Si2H6/Mo(321) by rev-vdW-DF2 (remark: some starts fell apart, so it may be short-lived) → ΔE_ZPE upon adsorption -0.08 eV, sum of net atomic Bader charges over the adsorbate -0.74 e, work function shift on adsorption at 1 adsorbate per 1.11 nm² -0.11 eV, highest harmonic vibrational frequency of the adsorbate 2125 cm⁻¹
gas-phase dissociative electron attachment e⁻ + CoMe(CO) → Co(CO) + CH3⁻ by PBE0-D3(BJ)//ωB97X-D3(BJ) (remark: not checked against measurements) → thermodynamic threshold energy at 0 K 2.87 eV
interstitial Be in amorphous Al2O3, midgap Fermi level by HSE06 on r2SCAN geometries (remark: not checked against measurements; a learned potential made the glass) → lowest-energy charge state 2 e
c-silicon, B at a substitutional site neighboring As at a substitutional site, charge 0, atom: Si with 3 Si at 2.36 to 2.37 Å and 1 As at 2.44 Å, 2.4 Å from the defect by HSE06 ΔSCF on r2SCAN geometries (remark: such values missed their lab check; one k-point can split like atoms by about 0.3 eV; the frozen core may make Si's shifts 10 to 20% too large) → Si 2p core-level shift (CLS) referenced to the ideal bulk crystal 0.47 eV
amorphous multicomponent oxide with In, Ga and Zn cations in a mole ratio of 1:3:6, O atom (bonded to 1 Ga and 3 Zn; 3.60 Å from the defect) at interstitial H (charge +1; as a hydroxyl; nearest metals Zn at 2.4 Å, Zn at 2.5 Å, Zn at 2.7 Å, Ga at 2.9 Å and In at 2.9 Å) by r2SCAN meta-GGA (remark: such values missed their lab check; a learned potential made the glass) → NQCC C_Q for ¹⁷O 2.02 MHz, electric-field-gradient (EFG) asymmetry η 0.63
SiH(NMe2)3 adsorbed on amorphous InGaZnO4 with 6.9 OH per nm², coverage 0.86 per nm², reacted: split into SiC6H18N3 (on O) and H (on Ga), 1 Si-H bond opened by r2SCAN+rVV10 (remark: not checked against measurements; one small patch, and a learned potential made the glass; the surface is metastable, as it has a lower form; other products may be lower) → energy change on reactive adsorption of the gas-phase molecule (negative if exothermic) -2.26 eV
theta-Al2O3 (space group C2/m), N on O's site next to a vacancy of O, in the lowest form on its migration path by HSE06 hybrid DFT (remark: a rival form or path lies close; not checked against measurements) → relaxation volume for q = +1, E_F at the VBM 3.4 Å³, defect relaxation volume in charge state +1 at E_F = E_CBM 10.6 Å³
amorphous multicomponent oxide with In, Ga and Zn cations in a mole ratio of 4:2:3, O atom (bonded to 2 In, 1 Ga and 1 Zn at 1.84 to 2.61 Å), pristine, quenched model 2 by r2SCAN meta-GGA (remark: such values missed their lab check; a learned potential made the glass) → NQCC C_Q for ¹⁷O 3.77 MHz, electric-field-gradient (EFG) asymmetry η 0.56